Simulation summary

Calculations on CaSiS3 [Cmce] with r2SCAN+rVV10 yield a net spin moment of 0.00 Bohr magnetons per atom.